As measured, SiP (Cmc21) has a density of 2.4 g/cm³ (powder). When SiP (silicon monophosphide) (P6₃/mmc, no. 194) is calculated with r2SCAN+rVV10, the density is 2.38 g/cm³, the energy above competing phases is -39 meV/atom and the cohesive energy is 4.35 eV/atom.
When AsCa₂I (R3̄m, no. 166) is calculated with r2SCAN+rVV10, the density is 3.85 g/cm³, the energy above competing phases is -42 meV/atom and the cohesive energy is 3.89 eV/atom.
We ran r2SCAN+U on NiWO₄ (nickel tungsten oxide) (P2/c, no. 13) and found that its density is 7.91 g/cm³ and its energy above competing phases is -62 meV/atom.
When Al₃LaNi₂ (Cmcm, no. 63) is calculated with r2SCAN, the density is 5.54 g/cm³, the energy above competing phases is -22 meV/atom, the cohesive energy is 4.66 eV/atom and the states at Fermi level is 0.42 per eV per atom.
We ran r2SCAN+rVV10 on Cs2CdSnTe4 (I-42m) and found that its density is 5.39 g/cm³, its energy above competing phases is -26 meV/atom and its cohesive energy is 2.87 eV/atom.
When Al₂Ga₂Mn₃ (Cmmm, no. 65) is calculated with r2SCAN, the density is 5.90 g/cm³, the energy above competing phases is 26 meV/atom, the cohesive energy is 3.46 eV/atom and the states at Fermi level is 0.36 per eV per atom.
We ran r2SCAN on GaPtTi₆ (Pm3̄, no. 200) and found that its density is 7.16 g/cm³, its energy above competing phases is 10 meV/atom, its cohesive energy is 5.08 eV/atom and its states at Fermi level is 1.07 per eV per atom.
When CaPbTi2O6 (Pmn21) is calculated with r2SCAN, the density is 6.19 g/cm³, the energy above competing phases is 34 meV/atom and the cohesive energy is 6.09 eV/atom.
We ran r2SCAN on N₂OTiZn₂ (Cmc2₁, no. 36) and found that its density is 5.09 g/cm³, its energy above competing phases is 18 meV/atom and its cohesive energy is 4.58 eV/atom.
When La₈Sb₅Sn (I4̄, no. 82) is calculated with r2SCAN+rVV10, the density is 6.68 g/cm³, the energy above competing phases is 1 meV/atom, the cohesive energy is 4.91 eV/atom and the states at Fermi level is 1.10 per eV per atom.
When Al2O7Si2 (metakaolinite) is measured, the density is 2.6 g/cm³ (298 K). When Al₂O₇Si₂ (C2/c, no. 15) is calculated with r2SCAN, the density is 3.19 g/cm³, the energy above competing phases is 8 meV/atom and the cohesive energy is 6.46 eV/atom.
We ran r2SCAN on CSiTi₂ MAX phase and found that its density is 4.39 g/cm³, its energy above competing phases is 34 meV/atom, its cohesive energy is 6.27 eV/atom and its states at Fermi level is 0.36 per eV per atom.
When Mg₂SSe (P4̄m2, no. 115) is calculated with r2SCAN, the density is 2.71 g/cm³, the energy above competing phases is 26 meV/atom and the cohesive energy is 3.77 eV/atom.
When GeMn₂ (P6₃/mmc, no. 194) is calculated with r2SCAN, the density is 6.83 g/cm³, the energy above competing phases is 41 meV/atom, the cohesive energy is 3.59 eV/atom and the states at Fermi level is 0.52 per eV per atom.
We ran r2SCAN on dilithium tungstate(IV) and found that its density is 6.04 g/cm³, its energy above competing phases is -26 meV/atom and its cohesive energy is 5.61 eV/atom.
We ran r2SCAN on GeO₆Si₂ (C2, no. 5) and found that its density is 3.21 g/cm³, its energy above competing phases is 29 meV/atom and its cohesive energy is 5.95 eV/atom.
When BPt₂Tm (P6₂22, no. 180) is calculated with r2SCAN, the density is 14.90 g/cm³, the energy above competing phases is -72 meV/atom and the states at Fermi level is 0.19 per eV per atom.
We ran r2SCAN on F₁₂KMg₄Na₃ (Pm, no. 6) and found that its density is 3.10 g/cm³, its energy above competing phases is 17 meV/atom and its cohesive energy is 4.59 eV/atom.
When Ba₂MgO₃ (Fddd, no. 70) is calculated with r2SCAN, the density is 5.38 g/cm³, the energy above competing phases is 288 meV/atom and the cohesive energy is 4.93 eV/atom.
We ran r2SCAN on Os₃Rh (P6̄m2, no. 187) and found that its density is 20.03 g/cm³, its energy above competing phases is 16 meV/atom, its cohesive energy is 7.44 eV/atom and its states at Fermi level is 0.74 per eV per atom.
We ran r2SCAN on MgO₄Ru (Cmcm, no. 63) and found that its density is 4.05 g/cm³, its energy above competing phases is 119 meV/atom and its cohesive energy is 4.75 eV/atom.
When Ti3V2Mn3 (Immm) is calculated with r2SCAN, the density is 6.25 g/cm³, the energy above competing phases is 45 meV/atom, the cohesive energy is 4.24 eV/atom and the states at Fermi level is 0.77 per eV per atom.
We ran r2SCAN on NiP₂Y (Pnma, no. 62) and found that its density is 5.26 g/cm³, its energy above competing phases is 102 meV/atom, its cohesive energy is 4.97 eV/atom and its states at Fermi level is 0.73 per eV per atom.
We ran r2SCAN+U on Fe₂O₆W (P4₂/mnm, no. 136) and found that its density is 6.73 g/cm³ and its energy above competing phases is 13 meV/atom.
When NdRuSi₃ (I4mm, no. 107) is calculated with r2SCAN+rVV10, the density is 6.25 g/cm³, the energy above competing phases is 13 meV/atom and the states at Fermi level is 0.34 per eV per atom.
When SbSc₃Te₃ (Pmmm, no. 47) is calculated with r2SCAN, the density is 5.28 g/cm³, the energy above competing phases is 40 meV/atom, the cohesive energy is 4.36 eV/atom and the states at Fermi level is 0.06 per eV per atom.
We ran r2SCAN+rVV10 on InSTe (Pc, no. 7) and found that its density is 5.49 g/cm³, its energy above competing phases is 57 meV/atom and its cohesive energy is 3.24 eV/atom.
We ran r2SCAN on PaC (protactinium carbide) (Fm3̄m, no. 225) and found that its density is 12.27 g/cm³, its energy above competing phases is -52 meV/atom, its cohesive energy is 7.57 eV/atom and its states at Fermi level is 0.77 per eV per atom.
When CuO₂₄Sr₈W₃Y₄ (P1̄, no. 2) is calculated with r2SCAN+U+rVV10, the density is 6.20 g/cm³ and the energy above competing phases is 35 meV/atom.
When VReOF₅·4H₂O (P2₁, no. 4) is calculated with r2SCAN+U+rVV10, the density is 3.90 g/cm³ and the energy above competing phases is 55 meV/atom.
When NbO₂₀Ta₃V₄ (Pm, no. 6) is calculated with r2SCAN, the density is 4.18 g/cm³, the energy above competing phases is 0 meV/atom and the cohesive energy is 6.58 eV/atom.
When GaSc (Pm3̄m, no. 221) is calculated with r2SCAN, the density is 5.11 g/cm³, the cohesive energy is 4.06 eV/atom and the states at Fermi level is 0.396 per eV per atom.